a free-standing (100) film of 6 cation layers cut from polar orthorhombic (Pca21) HfO2, polar axis c, with 1 H2O taken up on each face per 25 Å² cell by HSE06 on r2SCAN+rVV10 geometries (remark: not checked against measurements) → energy relative to the bulk monoclinic (P21/c) phase and free H2O at 0 K 182.2 meV per cation, energy of the crystal that it was cut from relative to the bulk monoclinic (P21/c) phase 72.4 meV per cation